{"compound": "dimerized Si(100) (2×1) with a monolayer of H, one on each dimer atom", "system": "C atom (in C5H13AlO; bonded to H, O and 2 C) of reacted AlMe2(OiPr) (inserted into a surface Si-Si bond), surface coverage 0.85 nm⁻²", "method": "HSE06 ΔSCF on r2SCAN+rVV10 geometries", "remark": "not checked against measurements; other products may be lower; less sure, as electrons probably drifted into a level that the hole pulls down", "C 1s XPS chemical shift vs. C bonded to H, O and 2 C in gaseous dimethylaluminium isopropoxide [eV]": -0.04}
{"compound": "Ir(111), with a quarter layer of O in fcc hollows (2×2)", "system": "C atom (bonded to 2 O and C, and to O of the surface) of intact adsorbed CF3COOH, coverage 0.98 per nm²", "method": "RPBE ΔSCF on r2SCAN+rVV10 geometries", "remark": "not checked against measurements; at best metastable, as a reacted form is lower; a bond of the surface opens", "C 1s binding energy shift with respect to C bound to 2 O and another C in gaseous CF3COOH (adsorbate-free surface's work function added) [eV]": -2.87}
{"compound": "α-cristobalite SiO2(101) surface with 4.9 single silanol groups per nm²", "system": "C atom (in C5H15N2Si; bonded to 3 H and N; one of 4 alike) of the adsorbed product of the step O-H* + SiMe2(NMe2)2 → O-SiMe(NMe2)2* + CH4, surface coverage 0.61 nm⁻²", "method": "HSE06 ΔSCF on r2SCAN+rVV10 geometries", "remark": "not checked against measurements; the product may have lower forms", "C 1s photoemission peak shift on the binding-energy scale, taking C coordinated to 3 H and one N in vapor-phase SiMe2(NMe2)2 as zero [eV]": 0.11}
{"compound": "O(2×1)/Mo(110) with threefold-hollow adsorption at θ_O = 0.5", "system": "C atom (bonded to H and 2 C) of intact adsorbed acetylacetone (enol), surface coverage 0.89 nm⁻²", "method": "PBEsol ΔSCF on r2SCAN+rVV10 geometries", "remark": "not checked against measurements; at best metastable, as a reacted form is lower", "core-level C 1s binding-energy shift (relative to C bonded to H and 2 C in gaseous Hacac, after adding the adsorbate-free surface's work function) [eV]": -0.74}
{"compound": "pristine Ru(0001)", "system": "C atom (in C2H6N; bonded to 3 H and N; one of 2 alike) of the adsorbed product of the step Ti(NMe2)4 → Ti(NMe2)3* + NMe2*, surface coverage 0.99 nm⁻²", "method": "PBEsol ΔSCF on r2SCAN+rVV10 geometries", "remark": "not checked against measurements; the product may have lower forms", "XPS chemical shift of C 1s relative to carbon bonded to 3 H and N in gaseous tetrakis(dimethylamido)titanium, corrected by adding the adsorbate-free substrate's work function [eV]": -0.50}
{"compound": "hydroxylated monoclinic HfO2 (-111) facet with 2.3 terminal OH and 2.3 μ-OH groups per nm²", "system": "C atom (in C5H6HfO; bonded to H, 2 C and Hf; one of 5 alike) of the adsorbed product of the step (O)2Hf(C5H5)(NMe2)* + H2O → (O)2Hf(C5H5)(OH)* + HNMe2 (earlier: HfCp(NMe2)3 binds at O-H and loses NMe2 as HNMe2, then the grafted group loses NMe2 as HNMe2 to another O-H), surface coverage 0.76 nm⁻²", "method": "PBEsol ΔSCF on r2SCAN+rVV10 geometries", "remark": "not checked against measurements; the product may have lower forms", "C 1s core-level shift with respect to C bound to H, 2 C and Hf in gas-phase CpHf(NMe2)3 [eV]": -0.18}
{"compound": "hydroxylated α-Al2O3(0001) surface with 15.3 bridging OH groups per nm²", "system": "C atom (in C6H6N; bonded to N and 2 C) of the adsorbed product of the step OH* + aniline → NHPh* + H2O, surface coverage 0.73 nm⁻²", "method": "PBEsol ΔSCF on r2SCAN+rVV10 geometries", "remark": "not checked against measurements; the product may have lower forms", "C 1s BE shift from C bonded to N and 2 C in aniline vapor [eV]": -1.76}
{"compound": "clean TiN(100) slab", "system": "C atom (bonded to 3 H and C; one of 2 alike) of intact adsorbed tricarbonyl(2,3-dimethylbutadiene)ruthenium, surface coverage 0.86 nm⁻²", "method": "RPBE ΔSCF on r2SCAN+rVV10 geometries", "remark": "not checked against measurements; the hole is probably overscreened in this small cell; a charge-transfer final state, so the main line may lie higher", "core-level C 1s binding-energy shift (relative to C bonded to 3 H and C in gaseous Ru(dmbd)(CO)3, after adding the adsorbate-free surface's work function) [eV]": -2.33}
{"compound": "β-Si3N4(0001) surface with 6.0 NH2 and 6.0 NH groups per nm²", "system": "C atom (in C6H19HfN4; bonded to 3 H and C; one of 2 alike) of the adsorbed product of the step N-Hf(NEtMe)3* + N2H4 → N-Hf(NEtMe)2(NHNH2)* + HNEtMe (earlier: Hf(NEtMe)4 binds at N-H and loses NEtMe as HNEtMe), surface coverage 0.67 nm⁻²", "method": "PBEsol ΔSCF on r2SCAN+rVV10 geometries", "remark": "not checked against measurements; the product may have lower forms", "C 1s core-level shift (CLS) relative to the C atom with 3 H and one C as nearest neighbors in the free Hf(NEtMe)4 molecule [eV]": -1.50}
{"compound": "clean RuAl(110) slab", "system": "C atom (in C6H15O3Si; bonded to 2 H, O and C; one of 3 alike) of reacted Si(OEt)4 (split into C6H15O3Si (on Al and Ru) and C2H5O (on Al and Ru)), surface coverage 1.00 nm⁻²", "method": "PBEsol ΔSCF on r2SCAN+rVV10 geometries", "remark": "not checked against measurements; other products may be lower", "core-level C 1s binding-energy shift (relative to C bonded to 2 H, O and C in gaseous Si(OEt)4, after adding the adsorbate-free surface's work function) [eV]": -0.61}
{"compound": "pristine Cu(111)", "system": "C atom (bonded to H and 2 C; one of 4 alike) of intact adsorbed MgCp2, surface coverage 1.14 nm⁻²", "method": "RPBE ΔSCF on r2SCAN+rVV10 geometries", "remark": "not checked against measurements; partly dissociated, with a bond stretched by over 18%; at best metastable, as a reacted form is lower", "core-level C 1s binding-energy shift (relative to C bonded to H, 2 C and Mg in gaseous MgCp2, after adding the adsorbate-free surface's work function) [eV]": -1.49}
{"compound": "bare Rh(111)", "system": "C atom (in C4H13NSi2; bonded to 3 H and Si; one of 4 alike) of reacted SiMe3(NHSiMe3) (split into C4H13NSi2 (on Rh) and 2 × CH3 (on Rh)), coverage 1.01 per nm²", "method": "r2SCAN ΔSCF on r2SCAN+rVV10 geometries", "remark": "not checked against measurements; other products may be lower; the hole is probably overscreened in this small cell", "core-level C 1s binding-energy shift (relative to C bonded to 3 H and Si in gaseous SiMe3(NHSiMe3), after adding the adsorbate-free surface's work function) [eV]": -0.19, "final-state (screening) part of the C 1s shift (relative to C bonded to 3 H and Si in gaseous SiMe3(NHSiMe3), after adding the adsorbate-free surface's work function) [eV]": -1.81}
{"compound": "nitrided SiO2 on the (11-20) face of 4H-SiC", "system": "C atom (bonded to 1 H at 1.08 Å and 3 Si at 1.85 to 1.89 Å; bonded to the added H; 2.2 Å into the 4H-SiC from the interface) at a Si vacancy with added 4 H (charge 0; 1.9 Å into the 4H-SiC from the interface) in a stack", "method": "HSE06 ΔSCF", "remark": "atoms' shifts narrowly missed their lab check; one small model of the interface", "C 1s core-level shift (CLS) referenced to the same atom in the defect-free cell [eV]": -0.05}